{"compound": "Ca5Ge3O11", "space_group": "P-1", "system": "at 600 K", "method": "DFT-r2SCAN", "median phonon MFP for thermal transport [nm]": 4.6, "median heat-carrier speed [km/s]": 3.0, "median phonon lifetime (heat-carrying modes) [ps]": 1.5}
{"compound": "ScMo2O7F", "space_group": "No. 13", "system": "T = 300 K", "method": "DFT-r2SCAN", "median phonon MFP for thermal transport [nm]": 13, "median heat-carrier speed [km/s]": 2.9, "median phonon lifetime (heat-carrying modes) [ps]": 4.8}
{"compound": "Sr3(BO3)As", "space_group": "No. 194", "system": "T = 600 K", "method": "DFT-r2SCAN", "median phonon MFP for thermal transport [nm]": 9.9, "median heat-carrier speed [km/s]": 2.5, "median phonon lifetime (heat-carrying modes) [ps]": 4.1}
{"compound": "InAl7N8", "space_group": "Cm", "system": "at 300 K", "method": "DFT-r2SCAN", "median phonon MFP for thermal transport [nm]": 420, "median heat-carrier speed [km/s]": 4.8, "median phonon lifetime (heat-carrying modes) [ps]": 86}
{"compound": "half-Heusler CePdBi", "system": "T = 600 K", "method": "r2SCAN+rVV10", "median phonon MFP for thermal transport [nm]": 11, "median heat-carrier speed [km/s]": 1.8, "median phonon lifetime (heat-carrying modes) [ps]": 5.1}
{"compound": "GeSi7O16", "space_group": "P3121", "system": "at 300 K", "method": "DFT-r2SCAN", "median phonon MFP for thermal transport [nm]": 16, "median heat-carrier speed [km/s]": 3.1, "median phonon lifetime (heat-carrying modes) [ps]": 7.1}
{"compound": "In3Se4", "space_group": "No. 166", "system": "T = 300 K", "method": "r2SCAN+rVV10", "median phonon MFP for thermal transport [nm]": 4.0, "median heat-carrier speed [km/s]": 1.5, "median phonon lifetime (heat-carrying modes) [ps]": 2.7}
{"compound": "Mg2GaTaN4", "space_group": "Pmn21", "system": "at 300 K", "method": "DFT-r2SCAN", "median phonon MFP for thermal transport [nm]": 280, "median heat-carrier speed [km/s]": 3.3, "median phonon lifetime (heat-carrying modes) [ps]": 75}
{"compound": "MnPd2O6", "space_group": "P-31m", "system": "at 600 K", "method": "r2SCAN+rVV10", "median phonon MFP for thermal transport [nm]": 58, "median heat-carrier speed [km/s]": 4.3, "median phonon lifetime (heat-carrying modes) [ps]": 11}
{"compound": "GaGeS", "space_group": "R-3m", "system": "at 600 K", "method": "r2SCAN+rVV10", "median phonon MFP for thermal transport [nm]": 29, "median heat-carrier speed [km/s]": 2.3, "median phonon lifetime (heat-carrying modes) [ps]": 13}
{"compound": "Y3RuO7", "space_group": "No. 20", "system": "T = 300 K", "method": "DFT-r2SCAN", "median phonon MFP for thermal transport [nm]": 11, "median heat-carrier speed [km/s]": 3.5, "median phonon lifetime (heat-carrying modes) [ps]": 3.2}
{"compound": "CuCoCrO4", "space_group": "No. 91", "system": "T = 600 K", "method": "r2SCAN+U", "median phonon MFP for thermal transport [nm]": 16, "median heat-carrier speed [km/s]": 3.7, "median phonon lifetime (heat-carrying modes) [ps]": 4.1}
{"compound": "BaSm2O4", "space_group": "No. 62", "system": "T = 600 K", "method": "DFT-r2SCAN", "median phonon MFP for thermal transport [nm]": 11, "median heat-carrier speed [km/s]": 2.4, "median phonon lifetime (heat-carrying modes) [ps]": 4.3}
{"compound": "europium aluminum borate (EuAl3(BO3)4)", "space_group": "No. 5", "system": "T = 600 K", "method": "DFT-r2SCAN", "median phonon MFP for thermal transport [nm]": 3.2, "median heat-carrier speed [km/s]": 3.0, "median phonon lifetime (heat-carrying modes) [ps]": 0.97}
{"compound": "Cu6TiMoSe8", "space_group": "P-42m", "system": "at 600 K", "method": "DFT-r2SCAN", "median phonon MFP for thermal transport [nm]": 43, "median heat-carrier speed [km/s]": 1.8, "median phonon lifetime (heat-carrying modes) [ps]": 20}
{"compound": "InGeSbO6", "space_group": "No. 102", "system": "T = 600 K", "method": "DFT-r2SCAN", "median phonon MFP for thermal transport [nm]": 24, "median heat-carrier speed [km/s]": 3.7, "median phonon lifetime (heat-carrying modes) [ps]": 5.8}
{"compound": "Sr3Ca5Te8", "space_group": "No. 166", "system": "T = 300 K", "method": "r2SCAN+rVV10", "median phonon MFP for thermal transport [nm]": 37, "median heat-carrier speed [km/s]": 1.9, "median phonon lifetime (heat-carrying modes) [ps]": 19}
{"compound": "Ni3CoF8", "space_group": "No. 21", "system": "T = 300 K", "method": "r2SCAN+U", "median phonon MFP for thermal transport [nm]": 28, "median heat-carrier speed [km/s]": 2.4, "median phonon lifetime (heat-carrying modes) [ps]": 11}
{"compound": "CaMg3O4", "space_group": "No. 65", "system": "T = 600 K", "method": "DFT-r2SCAN", "median phonon MFP for thermal transport [nm]": 12, "median heat-carrier speed [km/s]": 5.2, "median phonon lifetime (heat-carrying modes) [ps]": 1.9}
{"compound": "Mn2AlCr3Se8", "space_group": "No. 166", "system": "T = 600 K", "method": "DFT-r2SCAN", "median phonon MFP for thermal transport [nm]": 48, "median heat-carrier speed [km/s]": 2.4, "median phonon lifetime (heat-carrying modes) [ps]": 17}
{"compound": "Rb2Zn3O4", "space_group": "No. 15", "system": "T = 300 K", "method": "DFT-r2SCAN", "median phonon MFP for thermal transport [nm]": 24, "median heat-carrier speed [km/s]": 2.1, "median phonon lifetime (heat-carrying modes) [ps]": 11}
{"compound": "BaAl(BO3)F2", "space_group": "P-62c", "system": "at 600 K", "method": "DFT-r2SCAN", "median phonon MFP for thermal transport [nm]": 6.2, "median heat-carrier speed [km/s]": 2.6, "median phonon lifetime (heat-carrying modes) [ps]": 2.4}
{"compound": "platinum disulfide (PtS2)", "space_group": "No. 166", "system": "T = 600 K", "method": "r2SCAN+rVV10", "median phonon MFP for thermal transport [nm]": 160, "median heat-carrier speed [km/s]": 3.2, "median phonon lifetime (heat-carrying modes) [ps]": 34}
{"compound": "rhombohedral Al4C3", "space_group": "R-3m", "system": "at 600 K", "method": "DFT-r2SCAN", "median phonon MFP for thermal transport [nm]": 17, "median heat-carrier speed [km/s]": 5.5, "median phonon lifetime (heat-carrying modes) [ps]": 2.9}